First-principles data

An Y–N defect pair (Y_Al–N_i) in aluminum nitride (charge -1, atom: Y with 6 N at 2.18 to 2.83 Å, part of the defect) was studied in r²SCAN ΔSCF (remark: such values missed their lab check, which had only other elements), where its Y 3d core-level binding energy shift relative to substitutional Y on the Al site in charge state 0 equals -1.29 eV, its initial-state component of the Y 3d XPS chemical shift, referenced to yttrium substituting for aluminum in the 0 charge state equals -1.23 eV and its final-state component of the Y 3d CLS (vs. Y_Al with q = 0) equals -0.06 eV.